transition-state theory on HSE06-D3(BJ)//r²SCAN+rVV10 gives the reaction O-H* + O-Ru(C5H5)* → (O)2Ru* + CpH (later ligand exchange; following O-H* + RuCp2 → O-Ru(C5H5)* + CpH; the grafted Ru is bonded to one O and one OH of the surface) on non-crystalline SiO2 with 4.1 surface OH per nm² (slab model with a 1.45 nm² lateral cell) (remark: r2SCAN+rVV10 missed its lab check on barriers; a spin crossing wasn't calculated; may be largely strain; one patch of a glass that a learned potential made; the products lie above the transition state) a log₁₀ of the first-order rate constant for barrier crossing at 100 °C, in s⁻¹ of -3.0, a log₁₀ of the first-order rate constant for barrier crossing at 200 °C, in s⁻¹ of 0.3, a log₁₀ of the first-order rate constant for barrier crossing at 300 °C, in s⁻¹ of 2.5 and a log₁₀ of the first-order rate constant for barrier crossing at 400 °C, in s⁻¹ of 4.1.
B2GP-PLYP-D3(BJ)//ωB97X-D3(BJ) predicts that e⁻ + N2F2 → [NF]⁻ + NF (DEA, gas phase) (parent molecule: difluorodiazene) (remark: not checked against measurements) has a thermochemical reaction threshold ΔE(0 K) of 3.57 eV.
r²SCAN+rVV10 predicts that a free-standing (011) film of 8 cation layers cut from polar orthorhombic (Pca21) HfO2 (polar axis c, with 2 H2O taken up on each face and 1 × (H⁺ taken off on the positive face and H⁺ added on the negative face) per 37 Å² cell) (remark: not checked against measurements; sensitive to the arrangement of H; the k-mesh can miss a band edge) has an ionization potential E_vac − E_VBM at the positively polarized surface of 7.19 eV, an ionization energy of the negative polar surface of 5.81 eV, an electron affinity of the positive polar surface of 2.48 eV, a χ (P⁻ surface) of 1.11 eV and a computed bandgap energy (counting any surface states) of 4.70 eV.
LAK on r²SCAN geometries gives a Ga atom (neighbours O at 1.87, 1.89, 1.95 and 1.98 Å; H at 1.93 Å; nearest metal In at 3.03 Å; 1.93 Å from the defect) at an O vacancy holding one H (charge -1; as H on metal; the missing O was bonded to 3 In and 1 Ga; nearest metals In at 1.7 Å, Ga at 2.2 Å, In at 2.2 Å, Ga at 2.5 Å and Ga at 3.5 Å) in non-crystalline In-Ga oxide of metal composition In:Ga = 2:1 (remark: such values missed their lab check; a learned potential made the glass; metals trap two of the electrons, and in HSE06 such forms are almost never as stable as charge +1) a quadrupole interaction constant C_Q of the ⁷¹Ga nucleus of 10.5 MHz and a η (EFG) of 0.39.
r2SCAN meta-GGA gives a Ga atom (bonded to 4 O at 1.82 to 1.85 Å) in a-InGaZnO4 at a low density of 5.24 g/cm³ (defect-free quenched configuration #2) (remark: such values missed their lab check; a learned potential made the glass) a quadrupole interaction constant C_Q of the ⁷¹Ga nucleus of -6.2 MHz and a η (EFG) of 0.66.
r²SCAN+rVV10 gives a single Ni adatom on monolayer WSe2 a shortest distance to an Se atom at the most stable adsorption site of 2.21 Å, a height above the topmost atom of the clean surface at the most stable adsorption site of 0.95 Å, a Bader charge in the ground-state adsorption site of 0.22 e and an abs(m_s) of the adatom from Hirshfeld partitioning, lowest-energy adsorption site of 0.00 Bohr magnetons.
r2SCAN meta-GGA gives an O atom (bonded to 1 In, 1 Ga and 2 Zn; 3.13 Å from the defect) at an O vacancy (charge 0; the missing O was bonded to 1 Ga and 2 Zn; nearest metals Ga at 1.5 Å, Zn at 1.6 Å, Zn at 2.0 Å, Zn at 3.5 Å and Zn at 3.6 Å) in In-Ga-Zn oxide (amorphous, 1:1:2 metal atomic ratio) (remark: not checked against measurements; a learned potential made the glass; with the core hole its sign may differ) an initial-state ΔBE(O 1s) vs. the O mean in the defect-free film of -0.14 eV and a defect-induced initial-state shift in the O 1s binding energy of the same atom of -0.09 eV.
rev-vdW-DF2//r²SCAN+rVV10 predicts that the reaction TiCl4 → TiCl3* + Cl* at a full inhibitor layer of bis(dimethylamino)dimethylsilane (bound by SiMe2(NMe2)2 → SiC6H17N2* + ½ H2; 1.9 per nm²), less one molecule per cell, on bare Ru(0001) (1.57 nm² cell) (remark: not checked against measurements) has a saddle-point energy relative to the isolated reactants of -2.84 eV, an activation barrier from the adsorbed state of 0.13 eV, an inhibitor-induced shift in transition-state energy (inhibited minus uninhibited surface, each at its best site) of -0.07 eV and an adsorbed-product state energy with respect to the isolated reactants of -3.09 eV.
r2SCAN meta-GGA gives an O atom (bonded to 3 Ga; 2.73 Å from the defect) at an O vacancy holding two H (charge +2; as one H on metal and a hydroxyl; the missing O was bonded to 3 Ga; nearest metals Ga at 2.0 Å, Ga at 2.2 Å, Ga at 2.6 Å, Ga at 3.2 Å and Ga at 3.4 Å) in non-crystalline In-Ga oxide of metal composition In:Ga = 1:5 (remark: such values missed their lab check; a learned potential made the glass) a nuclear quadrupole coupling constant C_Q of ¹⁷O of 5.31 MHz and a η (EFG) of 0.38.
r²SCAN on HSE06 geometries gives Tc(i) in diamond cubic silicon (charge 0, spin 1/2, about D2d symmetry, nucleus: Si with 4 Si at 2.35 to 2.36 Å, 8.17 Å from the atom with the most spin, mean of 8 alike) (remark: sensitive to the k-mesh) a ∫(ρ↑ − ρ↓) dV over the atom's Voronoi cell of 0.004 electrons.
HISS predicts that O(i)-H(i) in beta-silicon nitride (μ_tot(q = 0) = 1 μB, μ_tot(q = -1) = 0 μB, q = -1 in a metastable atomic configuration) (remark: one charge is never the lowest (negative U); such values missed their lab check) has an E(q = 0, R_eq of q = -1) − E(q = 0, R_eq of q = 0) of 1.41 eV, a Huang-Rhys parameter for charge state 0, from the relaxed geometry of charge state -1 of 27, an effective phonon energy at charge 0, 0/-1 configuration coordinate of 47 meV, an E(q = -1, R_eq of q = 0) − E(q = -1, R_eq of q = -1) of 1.65 eV, a Huang-Rhys parameter for charge state -1, from the relaxed geometry of charge state 0 of 25 and an effective phonon energy at charge -1, 0/-1 configuration coordinate of 62 meV.
ωB97M-V/SMD//B3LYP-D4 predicts that the aqueous cleavage of the Si-O bond of Si(OPO(OH)2)(OSiH3)2-OSiH3 (a cluster model of SiO2) by HF2⁻ (with 3 extra explicit water molecules and 1 M etchant, via an associative route) (remark: this method missed its lab check) has a relative Gibbs energy of the pre-reactive complex (25 °C, separated reactants as zero) of -15.8 kJ mol⁻¹, a ΔG‡(TS1) vs. separated reactants (Si–F formation + H transfer, 25 °C) of 11.3 kJ mol⁻¹, a ΔG(INT1, adduct) at 25 °C relative to separated reactants of 1.4 kJ mol⁻¹, a Gibbs free energy of TS2 (2 H transfers) relative to the separated reactants at 25 °C of 8.8 kJ mol⁻¹, a ΔG of the second intermediate vs. separated reactants (adduct, 25 °C) of 5.8 kJ mol⁻¹ and a free energy of the third transition state (Si-O bond breaking) with respect to the isolated reactants at 25 °C of 7.7 kJ mol⁻¹.
r2SCAN meta-GGA gives Si(Zr) in zirconium monosilicide in #63 a ΔV_rel, 96-site supercell of 1.0 Å³ and a Bader charge of the Si antisite atom of -0.29 e.
PBE0-D3(BJ) predicts that gaseous TiCl(OH)3 has a distance from the central Ti to the ligand Cl atom of 2.223 Å, a distance from the central Ti to the ligand O atom of 1.782 Å, a q_IAO of the central Ti of 1.49 e and an atoms-in-molecules (AIM) charge of the central Ti atom of 2.30 e.
HSE06 hybrid DFT gives CrB-type YGe in Cmcm (r2SCAN structure, axes c < a < b) a mean Fermi velocity v_F of 6.44 ×10⁵ m/s.
scalar-relativistic r²SCAN predicts that the isolated neutral Sc–Au diatomic system (lowest-lying state found, rV(r)/(Z_1Z_2) in atomic units) (remark: not checked against measurements) has a screening function χ at an internuclear separation of 0.3 Å of 0.118, a screening function χ at an internuclear separation of 0.35 Å of 0.0921, a screening function χ at an internuclear separation of 0.4 Å of 0.0723, a screening function χ at an internuclear separation of 0.45 Å of 0.0574, a screening function χ at an internuclear separation of 0.5 Å of 0.0462 and a screening function χ at an internuclear separation of 0.6 Å of 0.0310.